DFT results

Compound & System & Functional & Remark & Result \\
\hline
parallel AbC BcA-stacked bilayer PbCl$_{2}$ (CdI$_{2}$-type) & sites labeled bottom to top, uppercase for anions and lowercase for cations & HSE06 on r2SCAN+rVV10 geometries & not checked against measurements & vacuum-aligned VBM (upper-side vacuum as zero, at 0.88 of the Γ-to-K path) -7.958 eV; contribution of layer 1 from the bottom to the valence band maximum 50 %; contribution of layer 2 from the bottom to the valence band maximum 50 %; CBM energy at the Γ point referenced to the top-surface vacuum level -3.926 eV; share of the CBM partial charge density in layer 1 from the bottom 50 %; share of the CBM partial charge density in layer 2 from the bottom 50 % \\
5-layer stack of InSe in AbbA BccB AbbA CaaC AbbA stacking & sites labeled bottom to top, uppercase for anions and lowercase for cations & rev-vdW-DF2 & not checked against measurements & VBM relative to the vacuum level above -5.587 eV; conduction band minimum relative to the top vacuum level -5.067 eV \\
van der Waals heterostructure of monolayer PtSe$_{2}$ on polar monolayer In$_{2}$Te$_{3}$ (α-In$_{2}$Se$_{3}$ structure) & √3×√3 polar layer rotated 30° and strained to the 2×2 PtSe$_{2}$ lattice, octahedrally coordinated side toward the overlayer, polarization away from it & rev-vdW-DF2 with spin-orbit coupling & not checked against measurements & valence band maximum relative to the vacuum above, at Γ in the supercell's folded zone -5.489 eV; contribution of layer 1 from the bottom to the valence band maximum 99 %; contribution of layer 2 from the bottom to the valence band maximum 1 %; conduction band minimum relative to the vacuum above (at 0.13 of the way from M to K in the supercell's folded zone) -5.107 eV; share of the CBM partial charge density in layer 1 from the bottom 88 %; share of the CBM partial charge density in layer 2 from the bottom 12 % \\
a bilayer of BiTeBr (Te-Bi-Br from the bottom) on BiTeBr (Br-Bi-Te from the bottom) in AcB AcB stacking & sites lettered from the bottom, anions in capitals & DFT (LDA) & not checked against measurements & VBM relative to the vacuum level above -6.007 eV; conduction band minimum relative to the top vacuum level -5.031 eV \\
a bilayer of HfSSe (S-Hf-Se from the bottom) on ZrS2 in AbC BaC stacking & sites lettered from the bottom, anions in capitals, strained to a common lattice & rev-vdW-DF2 & not checked against measurements & VBM relative to the vacuum level above -5.901 eV; conduction band minimum relative to the top vacuum level -5.504 eV \\
PtSSe/PtS$_{2}$ heterobilayer (top/bottom) in AbC/AcB stacking, upper layer Se-Pt-S bottom to top & anion positions in capital letters, lowest plane first, strained to remove the lattice mismatch & rev-vdW-DF2 with spin-orbit coupling & not checked against measurements & vacuum-aligned VBM (upper-side vacuum as zero, at 0.25 of the Γ-to-K path) -6.211 eV; contribution of layer 1 from the bottom to the valence band maximum 34 %; contribution of layer 2 from the bottom to the valence band maximum 66 %; CBM with respect to the top-surface vacuum level (at 0.50 of the distance from Γ to M) -5.321 eV; share of the CBM partial charge density in layer 1 from the bottom 70 %; share of the CBM partial charge density in layer 2 from the bottom 30 % \\
a 6-layer stack of WSe2 in AbA CaC AbA BcB AbA BcB stacking & sites lettered from the bottom, anions in capitals & r2SCAN+rVV10 & not checked against measurements & valence band edge E$_{v}$ at the zone centre relative to the vacuum above the top surface -5.086 eV; contribution of layer 1 from the bottom to the valence band maximum 1 %; contribution of layer 2 from the bottom to the valence band maximum 7 %; contribution of layer 3 from the bottom to the valence band maximum 24 %; contribution of layer 4 from the bottom to the valence band maximum 39 %; contribution of layer 5 from the bottom to the valence band maximum 24 % \\
an SnS-type monolayer of PbGeSe2 (Ge and Se above, Pb and Se below) & relaxed from a polar start & DFT (LDA) & not checked against measurements & VBM relative to the vacuum level above -5.053 eV; conduction band minimum relative to the top vacuum level -4.105 eV \\
a bilayer of HfSSe (S-Hf-Se from the bottom) on SnS2 in AbC BcA stacking & sites lettered from the bottom, anions in capitals, strained to a common lattice & HSE06 on r2SCAN+rVV10 geometries & not checked against measurements & valence band edge E$_{v}$ at the zone centre relative to the vacuum above the top surface -6.326 eV; contribution of layer 1 from the bottom to the valence band maximum 0.00 %; contribution of layer 2 from the bottom to the valence band maximum 100 %; M-point conduction-band minimum (CBM) measured from the upper-surface vacuum level -5.049 eV; share of the CBM partial charge density in layer 1 from the bottom 65 %; share of the CBM partial charge density in layer 2 from the bottom 35 % \\
van der Waals heterostructure of monolayer GaSe on polar monolayer In$_{2}$Te$_{3}$ (α-In$_{2}$Se$_{3}$ structure) & √3×√3 polar layer rotated 30° and strained to the 2×2 GaSe lattice, octahedrally coordinated side toward the overlayer, polarization away from it & optB86b-vdW & not checked against measurements & VBM relative to the vacuum level above -5.557 eV; conduction band minimum relative to the top vacuum level -4.876 eV \\
an NbOI2-type monolayer of HfOCl2 & relaxed from a polar start & DFT (LDA) & not checked against measurements; it has no polar well & VBM relative to the vacuum level above -7.042 eV; conduction band minimum relative to the top vacuum level -4.807 eV \\
PtSSe/HfS$_{2}$ heterobilayer (top/bottom) in AbC/AcB stacking, upper layer Se-Pt-S bottom to top & anion positions in capital letters, lowest plane first, strained to remove the lattice mismatch & rev-vdW-DF2 with spin-orbit coupling & not checked against measurements & vacuum-aligned VBM (upper-side vacuum as zero, at 0.41 of the Γ-to-K path) -6.431 eV; contribution of layer 1 from the bottom to the valence band maximum 0.00 %; contribution of layer 2 from the bottom to the valence band maximum 100 %; M-point conduction-band minimum (CBM) measured from the upper-surface vacuum level -6.054 eV; share of the CBM partial charge density in layer 1 from the bottom 99 %; share of the CBM partial charge density in layer 2 from the bottom 1 % \\
bilayer of H-WSeTe (Se-W-Te from the bottom) in AbA CaC stacking & sites labeled bottom to top, uppercase for anions and lowercase for cations & rev-vdW-DF2 with spin-orbit coupling & not checked against measurements & valence band maximum at the K point with respect to the top-surface vacuum level -3.957 eV; contribution of layer 1 from the bottom to the valence band maximum 98 %; contribution of layer 2 from the bottom to the valence band maximum 2 %; E$_{C}$ − E$_{vac}$,top at 0.58 of the Γ→K path -3.500 eV; share of the CBM partial charge density in layer 1 from the bottom 8 %; share of the CBM partial charge density in layer 2 from the bottom 92 % \\
bilayer of GaSe-type GaInS2 (S-In-Ga-S from the bottom) on GaSe-type GaInS2 (S-Ga-In-S from the bottom) in AbbA BaaB stacking & sites labeled bottom to top, uppercase for anions and lowercase for cations & rev-vdW-DF2 & not checked against measurements & VBM relative to the vacuum level above -6.095 eV; conduction band minimum relative to the top vacuum level -4.679 eV \\
monolayer ZrS$_{2}$ supported by a polar CuGaP$_{2}$Se$_{6}$ monolayer & (√3×√3)R30° on (1×1), polar layer strained to fit, with ZrS$_{2}$ on its Cu-free face and its dipole pointing away from that face & optB86b-vdW & not checked against measurements & VBM relative to the vacuum level above -5.938 eV; conduction band minimum relative to the top vacuum level -5.467 eV \\
bilayer of GaSe-type Ga2SSe (Se-Ga-Ga-S from the bottom) on PtSe2 in AbC BaaB stacking & anion positions in capital letters, lowest plane first, strained to remove the lattice mismatch & optB86b-vdW & not checked against measurements & VBM relative to the vacuum level above -5.741 eV; conduction band minimum relative to the top vacuum level -4.583 eV \\
monolayer α-In$_{2}$Se$_{3}$-type Ga$_{2}$SeTe$_{2}$ whose planes run Se, Ga, Te, Ga, Te from the bottom & relaxed from a polar start, tetrahedral metal below and octahedral metal above & DFT (LDA) & not checked against measurements; rough, as the gap is nearly or fully closed; another form is lower than the polar one & VBM relative to the vacuum level above -4.911 eV; conduction band minimum relative to the top vacuum level -5.151 eV \\
AP-AlSe/PtSe$_{2}$ with GaSe-type AlSe above PtSe$_{2}$, AbC AccA stacking & anion positions in capital letters, lowest plane first, strained to remove the lattice mismatch & rev-vdW-DF2 with spin-orbit coupling & not checked against measurements & vacuum-aligned VBM (upper-side vacuum as zero, at 0.25 of the Γ-to-K path) -5.344 eV; contribution of layer 1 from the bottom to the valence band maximum 78 %; contribution of layer 2 from the bottom to the valence band maximum 22 %; CBM with respect to the top-surface vacuum level (at 0.48 of the distance from Γ to M) -4.271 eV; share of the CBM partial charge density in layer 1 from the bottom 95 %; share of the CBM partial charge density in layer 2 from the bottom 5 % \\
SnSSe (S-Sn-Se from the bottom) on SnSe$_{2}$ bilayer with both layers on AbC sites & anion positions in capital letters, lowest plane first, strained to remove the lattice mismatch & HSE06 on r2SCAN+rVV10 geometries & not checked against measurements & valence band edge relative to the vacuum level above the top surface (at 0.24 of the distance from Γ to M) -6.185 eV; contribution of layer 1 from the bottom to the valence band maximum 100 %; contribution of layer 2 from the bottom to the valence band maximum 0.00 %; M-point conduction-band minimum (CBM) measured from the upper-surface vacuum level -4.942 eV; share of the CBM partial charge density in layer 1 from the bottom 19 %; share of the CBM partial charge density in layer 2 from the bottom 81 % \\
a bilayer of ZrSSe (S-Zr-Se from the bottom) on HfSe2 in AbC BaC stacking & sites lettered from the bottom, anions in capitals, strained to a common lattice & optB86b-vdW & not checked against measurements & VBM relative to the vacuum level above -5.685 eV; conduction band minimum relative to the top vacuum level -5.333 eV \\
bilayer of MoSiGeN4 (N-Si-N-Mo-N-Ge-N from the bottom) on MoSiGeN4 (N-Ge-N-Mo-N-Si-N from the bottom) in AbBcBbA BaAcAaB stacking & sites labeled bottom to top, uppercase for anions and lowercase for cations & rev-vdW-DF2 with spin-orbit coupling & not checked against measurements & valence band edge E$_{v}$ at the zone centre relative to the vacuum above the top surface -5.903 eV; contribution of layer 1 from the bottom to the valence band maximum 50 %; contribution of layer 2 from the bottom to the valence band maximum 50 %; K-valley conduction band edge E$_{c}$ relative to the vacuum level on the upper side -4.592 eV; share of the CBM partial charge density in layer 1 from the bottom 50 %; share of the CBM partial charge density in layer 2 from the bottom 50 % \\
bilayer of GaSe-type GaInS2 (S-In-Ga-S from the bottom) on SnSe2 in AbC AccA stacking & anion positions in capital letters, lowest plane first, strained to remove the lattice mismatch & r2SCAN+rVV10 & not checked against measurements & valence band edge relative to the vacuum level above the top surface (at 0.24 of the distance from Γ to M) -5.863 eV; contribution of layer 1 from the bottom to the valence band maximum 100 %; contribution of layer 2 from the bottom to the valence band maximum 0.00 %; M-point conduction-band minimum (CBM) measured from the upper-surface vacuum level -4.826 eV; share of the CBM partial charge density in layer 1 from the bottom 97 %; share of the CBM partial charge density in layer 2 from the bottom 3 % \\
α-In$_{2}$Se$_{3}$-type In$_{2}$S$_{3}$ bilayer with AcBbA BcCaB stacking and the fourfold-coordinated cations of both layers next to the interface & out-of-plane pressure of 2 GPa, stacking labeled bottom to top, anions in uppercase & r2SCAN+rVV10 & not checked against measurements; a layer's own planes slip at some shifts, so it may keep its form only by symmetry & valence band edge relative to the vacuum level above the top surface (at 0.29 of the distance from Γ to M) -7.410 eV; contribution of layer 1 from the bottom to the valence band maximum 100 %; contribution of layer 2 from the bottom to the valence band maximum 0.00 %; CBM energy at the Γ point referenced to the top-surface vacuum level -6.015 eV; share of the CBM partial charge density in layer 1 from the bottom 46 %; share of the CBM partial charge density in layer 2 from the bottom 54 % \\
antiparallel bilayer of H-WTe2 on SnS2 in AbC BaB stacking & anion positions in capital letters, lowest plane first, strained to remove the lattice mismatch & rev-vdW-DF2 with spin-orbit coupling & not checked against measurements; rough, as the gap is nearly or fully closed & valence band maximum at the K point with respect to the top-surface vacuum level -4.691 eV; contribution of layer 1 from the bottom to the valence band maximum 1 %; contribution of layer 2 from the bottom to the valence band maximum 99 %; M-point conduction-band minimum (CBM) measured from the upper-surface vacuum level -4.927 eV; share of the CBM partial charge density in layer 1 from the bottom 98 %; share of the CBM partial charge density in layer 2 from the bottom 2 % \\
bilayer of GaSe-type GaInTe2 (Te-In-Ga-Te from the bottom) on GaSe-type GaInTe2 (Te-Ga-In-Te from the bottom) in AbbA CbbC stacking & sites labeled bottom to top, uppercase for anions and lowercase for cations & HSE06 on r2SCAN+rVV10 geometries & not checked against measurements & vacuum-aligned VBM (upper-side vacuum as zero, at 0.15 of the Γ-to-K path) -5.367 eV; contribution of layer 1 from the bottom to the valence band maximum 50 %; contribution of layer 2 from the bottom to the valence band maximum 50 %; CBM energy at the Γ point referenced to the top-surface vacuum level -3.749 eV; share of the CBM partial charge density in layer 1 from the bottom 50 %; share of the CBM partial charge density in layer 2 from the bottom 50 % \\
GaSe/HfSSe van der Waals heterostructure with GaSe below and HfSSe above, AbbA CbA stacked, HfSSe sequence Se-Hf-S from the bottom & anion positions in capital letters, lowest plane first, strained to remove the lattice mismatch & HSE06 on r2SCAN+rVV10 geometries & not checked against measurements & vacuum-aligned VBM (upper-side vacuum as zero, at 0.17 of the Γ-to-K path) -6.171 eV; contribution of layer 1 from the bottom to the valence band maximum 84 %; contribution of layer 2 from the bottom to the valence band maximum 16 %; M-point conduction-band minimum (CBM) measured from the upper-surface vacuum level -4.770 eV; share of the CBM partial charge density in layer 1 from the bottom 0.00 %; share of the CBM partial charge density in layer 2 from the bottom 100 % \\
AbbA CbbC bilayer of GaSe-type Ga$_{2}$SeTe with an Se/Se interface, atomic planes Te-Ga-Ga-Se-Se-Ga-Ga-Te from the bottom & sites labeled bottom to top, uppercase for anions and lowercase for cations & r2SCAN+rVV10 & not checked against measurements & vacuum-aligned VBM (upper-side vacuum as zero, at 0.07 of the Γ-to-K path) -5.186 eV; contribution of layer 1 from the bottom to the valence band maximum 50 %; contribution of layer 2 from the bottom to the valence band maximum 50 %; CBM energy at the Γ point referenced to the top-surface vacuum level -3.784 eV; share of the CBM partial charge density in layer 1 from the bottom 50 %; share of the CBM partial charge density in layer 2 from the bottom 50 % \\
an SnS-type monolayer of PbSnSeTe (Sn and Se above, Pb and Te below) & relaxed from a polar start & DFT-r2SCAN & not checked against measurements & VBM relative to the vacuum level above -4.857 eV; conduction band minimum relative to the top vacuum level -3.399 eV \\
bilayer of GaSe-type GaInSe2 (Se-In-Ga-Se from the bottom) on SnSe2 in AbC AccA stacking & anion positions in capital letters, lowest plane first, strained to remove the lattice mismatch & r2SCAN+rVV10 & not checked against measurements & vacuum-aligned VBM (upper-side vacuum as zero, at 0.25 of the Γ-to-K path) -5.917 eV; contribution of layer 1 from the bottom to the valence band maximum 23 %; contribution of layer 2 from the bottom to the valence band maximum 77 %; M-point conduction-band minimum (CBM) measured from the upper-surface vacuum level -4.951 eV; share of the CBM partial charge density in layer 1 from the bottom 97 %; share of the CBM partial charge density in layer 2 from the bottom 3 % \\
AbC/BcA-stacked SnSSe over PtSe$_{2}$ (Se, Sn and S planes from the bottom up) & anion positions in capital letters, lowest plane first, strained to remove the lattice mismatch & r2SCAN+rVV10 & not checked against measurements & vacuum-aligned VBM (upper-side vacuum as zero, at 0.31 of the Γ-to-K path) -6.155 eV; contribution of layer 1 from the bottom to the valence band maximum 84 %; contribution of layer 2 from the bottom to the valence band maximum 16 %; M-point conduction-band minimum (CBM) measured from the upper-surface vacuum level -5.342 eV; share of the CBM partial charge density in layer 1 from the bottom 3 %; share of the CBM partial charge density in layer 2 from the bottom 97 % \\
an antiparallel bilayer of boron phosphide in Ab Ba stacking & sites lettered from the bottom, anions in capitals & r2SCAN+rVV10 & not checked against measurements & vacuum-aligned VBM (upper-side vacuum as zero, at 0.94 of the Γ-to-K path) -5.299 eV; contribution of layer 1 from the bottom to the valence band maximum 50 %; contribution of layer 2 from the bottom to the valence band maximum 50 %; conduction band minimum relative to the vacuum above (at 0.88 of the way from M to K) -4.225 eV; share of the CBM partial charge density in layer 1 from the bottom 50 %; share of the CBM partial charge density in layer 2 from the bottom 50 % \\
monolayer boron phosphide on a polar monolayer of α-In2Se3-type Ga2Se3 & 2×2 on √3×√3 cells, rotated by 30°, the polar layer strained to fit, the polar layer's dipole away from boron phosphide, which lies on its sixfold side & HSE06 on r2SCAN+rVV10 geometries & not checked against measurements & VBM vs. top-side vacuum level at K (supercell, folded BZ) -5.472 eV; contribution of layer 1 from the bottom to the valence band maximum 4 %; contribution of layer 2 from the bottom to the valence band maximum 96 %; conduction band edge at M in the supercell's folded zone, relative to the vacuum above -4.441 eV; share of the CBM partial charge density in layer 1 from the bottom 99 %; share of the CBM partial charge density in layer 2 from the bottom 1 % \\